Computed values

- Pb2SnO4 in P42/mbc: G0W0 with spin-orbit coupling computed VBM–CBM gap 3.63 eV
- hexagonal CaIn₂P₂ in P6₃/mmc, V_In×: DFT (r2SCAN) change in total supercell magnetisation on introducing a vacancy 0.00 μB
- rhombohedral ordered Mg₀.₈Zn₀.₂Se in R3m: hybrid DFT (HSE06) formation enthalpy -1.30 eV atom⁻¹
- Sc3ZrO in Cm: DFT (r2SCAN) computed VBM–CBM gap 0.00 eV